Simulation summary

WC run on Y3Se2SF3 (space group R32) finished: hole conductivity effective mass (directional harmonic mean) = 0.490 m_e
PET-OMAD-S (machine-learned potential) run on Ag2ScF5 (space group Immm), at 1.5 GPa finished: mean atomic volume = 14 A^3/atom
RS-DDH run on tetragonal scheelite BiVO4, +2% uniaxial strain along [001] finished: calculated smallest direct gap = 3.498 eV
PBEsol run on In2AlN2As (space group P3m1) finished: lowest Γ-point phonon frequency excluding acoustic modes (imaginary reported as negative) = 21.18 cm^-1
r²SCAN run on MgHfIrAl (space group F-43m) finished: mean atomic volume = 16 A^3/atom
mBEEF run on Ti2Rh (space group I4/mmm), -2% uniaxial strain along [001] finished: mean atomic volume = 15 A^3/atom
PBEsol run on Sc3CuGa5 (space group P-62m) finished: mean atomic volume = 17 A^3/atom
PBEsol run on ordered Ta0.2Nb0.8N (space group P-6m2) (remark: without LO-TO splitting) finished: top zone-centre optical mode = 621 cm^-1
PBEsol+U run on MgHg2Te3 (space group P3m1) finished: calculated band gap Eg = 0.0 eV
HSE06+D3 run on HgAlSF (space group P3m1) (remark: without LO-TO splitting) finished: top zone-centre optical mode = 874 cm^-1
HSE06 run on cubic MnZrF6 (space group Fm-3m), +1% biaxial strain in the (001) plane finished: magnetization M = 0.6 μ_B/atom
LDA run on Al4NP2As (space group Pm) (remark: doubtful: it includes the strain energy of another functional's geometry) finished: ΔHf = -0.7 eV/atom